DFT results

* NbSe2 (niobium(IV) selenide), free-standing 2D crystal, two monolayers stacked with a 180° twist, selenium over hollow sites: rev-vdW-DF2 work function Φ 5.77 eV
* monoclinic KLaHfTiO6 (space group Pm, monoclinic), 1/1 superlattice: optB88-vdW atomic volume 13.1 Å³/atom
* hexagonal Hf2SO (space group P-6m2, hexagonal): MACE-MPA-0+D3(BJ) (machine-learned potential) B_0 156 GPa
* BP (boron monophosphide), free-standing 2D crystal, 2L, θ = 0°, B-over-hollow registry: r2SCAN+rVV10 (remark: doubtful) E_vac − E_VBM 5.22 eV
* tetragonal CoNiSi2Ge2 (space group P4/mmm, tetragonal), 2/2 superlattice: PBE E_form -0.28 eV atom⁻¹
* ScBN2 (space group P3m1): PET-MAD-S 1.6 (machine-learned potential) atomic volume 10.3 Å³/atom
* trigonal ordered Cd0.25Hg0.25Zn0.5S0.5Se0.5 (space group P3m1, trigonal), 3/3 superlattice: SCAN (remark: doubtful: it includes the strain energy of another functional's geometry) E_form -0.63 eV atom⁻¹
* tetragonal ordered HfGe0.5Si0.5O4 (space group I-4, tetragonal): r²SCAN theoretical band gap 5.20 eV
* orthorhombic PdRuFe4 (space group Cmme, orthorhombic), 2/2 superlattice: PBE (remark: doubtful) total magnetic moment per atom 1.89 μB/atom
* monoclinic SnPbP2 (space group P2/c, monoclinic), 2/2 superlattice: PBE E_form 0.02 eV atom⁻¹
* CdBr2 (cadmium dibromide), free-standing 2D crystal, bilayer, one layer rotated by 180°, Br directly above Br: HSE06 conduction band minimum below the vacuum level 3.72 eV
* monoclinic In3Ga3P5As (space group Cm, monoclinic), 1/1 superlattice: PBE direction-averaged hole mass m_h (harmonic mean) 0.149 m_e
* tetragonal NaAgCl2 (space group P4/mmm, tetragonal), 3/3 superlattice: PBEsol m_e* 0.39 m_e
* Bi2SeTe2, free-standing 2D crystal, bilayer, one layer rotated by 180°, Te directly above Te: PBE+D3(BJ) a 4.259 Å, mean distance to the closest neighbouring atom 3.046 Å, thickness between the outermost atoms 18.32 Å, spacing d between monolayer centers in the bilayer 11.05 Å
* tetragonal ordered ZnS0.5Se0.5 (space group P-4m2, tetragonal): PBE atomic volume 21.8 Å³/atom
* hexagonal MoRu2Co (space group P-6m2, hexagonal): PBE a 2.725 Å, lattice parameter c 8.499 Å, calculated density 10.85 g/cc, mean distance to the closest neighbouring atom 2.607 Å, mean nearest-neighbour (NN) distance of molybdenum for a coordination number of 12 2.722 Å
* rhombohedral ordered Hg0.5Zn0.5S (space group R3m, rhombohedral): PBEsol+D3 atomic volume 22.0 Å³/atom
* HfZrCl8 (space group P-1), 2 + 2 superlattice: MACE-MPA-0+D3(BJ) (machine-learned potential) B_0 14 GPa
* MoTe2, sheet: r2SCAN+rVV10 conduction band minimum below the vacuum level 3.91 eV
* WTe2 (tungsten(IV) telluride), free-standing 2D crystal, two monolayers stacked with a 180° twist, tellurium over hollow sites: LDA E_vac − E_VBM 4.97 eV
* ordered GaSe0.5S0.5, free-standing 2D crystal, 2L, θ = 0°, S-over-hollow registry: LDA (remark: doubtful) conduction band minimum below the vacuum level 4.18 eV
* tetragonal BaNi2P2 (space group I4/mmm, tetragonal): PBE electronic DOS in a window of about ±0.4 eV centered on the Fermi energy 0.724 states/eV per atom
* GeSe2 (germanium(IV) selenide), free-standing 2D crystal, bilayer, one layer rotated by 180°, Se directly above Se: PBE+D3(BJ) theoretical band gap 0.00 eV
* trigonal TaTiNb2C2 (space group P3m1, trigonal), 2/2 superlattice: RPBE (remark: doubtful: it includes the strain energy of another functional's geometry) E_form -0.60 eV atom⁻¹
* triclinic ordered Ge0.5Sn0.25Si0.25O2 (space group P1, triclinic), 2/2 superlattice: PBEsol E_form -1.86 eV atom⁻¹
* trigonal HfSeS (space group P3m1, trigonal), 1/1 superlattice: r2SCAN+rVV10 atomic volume 23.7 Å³/atom
* TiWAlC (space group P63mc): MS2 electronic DOS in a window of about ±0.4 eV centered on the Fermi energy 0.403 states/eV per atom
* GeSb2Se4, free-standing 2D crystal, bilayer, parallel stacking, Se over Ge: PBE (remark: doubtful) work function Φ 5.58 eV
* L12 Fe3Pt (space group Pm-3m): WC total magnetic moment per atom 1.97 μB/atom [experiment: saturation moment per atom = 2.24 μB (Cu3Au type, 0 K, ordered state)]
* tetragonal Ni2GeAl (space group P4/mmm, tetragonal): r²SCAN electronic DOS in a window of about ±0.4 eV centered on the Fermi energy 0.339 states/eV per atom
* InS, sheet: revPBE+D3(BJ) conduction band minimum below the vacuum level 4.41 eV
* tetragonal PbSnSTe (space group P4/mmm, tetragonal): PET-MAD-S 1.6 (machine-learned potential) modulus of rigidity (Hill average) 22.56 GPa, Hill-averaged Young's modulus 58.22 GPa, elastic stiffness c11 74.90 GPa, elastic stiffness c12 50.85 GPa, elastic stiffness c13 11.54 GPa, elastic stiffness c33 119.0 GPa